DFT results

compound	space group	system	functional	average N–Ga bond length over 2 bonds to the defect N [Å]
InGaZnO4	P2/m	N on O's site next to a vacancy of O, Ga and Zn ordered in rows, charge +1, Cs symmetry	HSE06 at r2SCAN's lattice	1.873